Calculated properties

crystal  space group  method  phonon contribution to the Helmholtz free energy (T = 50 K) [meV per atom]  phonon contribution to the Helmholtz free energy (T = 100 K) [meV per atom]  phonon contribution to the Helmholtz free energy (T = 200 K) [meV per atom]  phonon contribution to the Helmholtz free energy (T = 298 K) [meV per atom]  phonon contribution to the Helmholtz free energy (T = 600 K) [meV per atom]  phonon contribution to the Helmholtz free energy (T = 1000 K) [meV per atom]
Sr₂SiO₃Cl₂  I4/m  DFT-r2SCAN  59  56  42  19  -89  -288
ZnSiP  C2/m  DFT-r2SCAN  47  44  30  6  -105  -310